Computed values

1. Ag3Au3InSn [P3m1, #156], superlattice period 2 + 2: DFT-r2SCAN (remark: doubtful: the average over energy may be far from the value at the Fermi level itself, and can even change the other way) electronic density of states near the Fermi level (within about 0.4 eV) 0.284 states/eV per atom